1. monoclinic CuFeF6 in P2/c, #13: r2SCAN net magnetic moment μ 0.00 μB per atom
2. monoclinic BaCa2I3Br3 in P2_1/m, #11: PBE net magnetic moment μ 0.00 μB per atom
3. hexagonal Ti2AsO in P6_3/mmc, #194: PBE net magnetic moment μ 0.00 μB per atom
4. rhombohedral KAu3(CN)4 in R-3m, #166: r2SCAN net magnetic moment μ 0.00 μB per atom